Calculated properties

According to HSE, In₂LiAsTe₂ (I-4m2) has a theoretical E_g^dir of 1.347 eV.
According to vdW-DF2, CsH₂N (Cm) (+2% biaxial strain in the (100) plane) has a theoretical E_g^dir of 1.587 eV.
At the HSE level, TiIrZnAl intermetallic (F-43m) (-2% uniaxial strain along [111]) shows a theoretical E_g^dir of 1.431 eV.
According to LAK, MgCd₃Te₄ (magnesium cadmium telluride) (P-43m) has a theoretical E_g^dir of 1.575 eV.
According to r²SCANh, TiHf₂O₆ (titanium hafnium oxide) (P-31m) has a theoretical E_g^dir of 3.493 eV.
At the GAM level, Hg₃BeTeS₃ (R3m) (remark: doubtful: this method may have relaxed the cell to another structure than the given one) shows a theoretical E_g^dir of 0.828 eV.
At the GW (G₀W₀@HSE06) level, SnSi₃ (tin silicide) (R3m) (-1.6% biaxial strain in the (0001) plane) shows a theoretical E_g^dir of 1.352 eV.
According to LAK, Cd2Sn2SSe3 (P3m1) has a theoretical E_g^dir of 1.256 eV.